| crystal | space group | method | result |
|---|---|---|---|
| C12H16N6O20Zn | P-1 | r²SCAN+rVV10 | mean Bader basin volume V_Bader of Zn 8.8 Å^3; mean Bader basin volume V_Bader of C 8.7 Å^3; mean Bader basin volume V_Bader of O 15.6 Å^3; mean Bader basin volume V_Bader of N 6.9 Å^3; mean Bader basin volume V_Bader of H 2.7 Å^3 |
| GaKCs2P2 | #72 | r²SCAN+rVV10 | mean Bader basin volume V_Bader of Cs 40.1 Å^3; mean Bader basin volume V_Bader of K 20.2 Å^3; mean Bader basin volume V_Bader of Ga 15.2 Å^3; mean Bader basin volume V_Bader of P 36.9 Å^3 |